First-principles data

Compound & System & Functional & Remark & Distance from the impinging particle to its closest neighbor after 1.2 fs of simulation time [Å] & Distance from the impinging particle to its closest neighbor after 7.1 fs of simulation time [Å] & Distance from the impinging particle to its closest neighbor after 13 fs of simulation time [Å] & Distance from the impinging particle to its closest neighbor after 19.1 fs of simulation time [Å] & Distance from the impinging particle to its closest neighbor after 25.5 fs of simulation time [Å] & Distance from the impinging particle to its closest neighbor after 32.3 fs of simulation time [Å] \\
\hline
H-passivated Si(100) (2×1), one H per dimer atom, after 6.8 per nm² of H-to-Cl exchange & one impact of a neutral 25 eV Ar atom, normal incidence, impact parameters 1.95 Å to Cl (1.9 Å above the surface) and 1.23 Å to Si (2.5 Å below), slab at 0 K, depth measured from the topmost host atom, positive inward & r2SCAN molecular dynamics & one trajectory, not a mean & 3.69 & 3.15 & 2.68 & 2.31 & 2.15 & 2.28 \\